t-zirconium oxide / PBE / frequency of the lowest Γ-point optical mode (negative values denote imaginary frequencies) 75.47 cm-1
monoclinic ordered NiGe0.5Si0.5 (No. 11) / PBEsol / shortest Ge–neighbor distance in the first coordination shell 2.328 Å / distance from germanium to the furthest atom in its first coordination sphere 2.776 Å
orthorhombic VTiO4 (No. 65), -0.8% (100) biaxial strain / PBEsol / distance from oxygen to the furthest atom in its first coordination sphere 1.974 Å / ε_⊥ (normal to the (100) plane) 0.291 %
tetragonal Sn3HfO8 (No. 111), 2 GPa / revPBE / cell volume per atom 12.0 Å³/atom
ScGaO3 (R32) / HSEsol / calculated E_g^dir 5.323 eV
hexagonal ordered Mo0.75W0.25S2 (No. 187) / PET-MAD-S 1.6 (machine-learned potential) (remark: doubtful: it includes the strain energy of another functional's geometry) / formation energy from the elements -0.98 eV/atom
monoclinic ordered NaTa0.5Nb0.5O3 (No. 5) / SevenNet-l3i5 (machine-learned potential) / formation energy from the elements -2.50 eV/atom
VLiI4, ultrathin sheet / AM05 (remark: not the ground state) / magnetic moment 0.00 μ_B/atom